Simulation summary

| formula | system | method | remark | minimum segregation energy over all sites, relative to the most stable bulk Mo site (negative if bound) [eV] |
|---|---|---|---|---|
| oxygen impurity in the Σ = 5 (001) twist grain boundary of bcc molybdenum | areal solute density 1.01 atoms/nm² | r2SCAN | this method missed its lab check | -2.71 |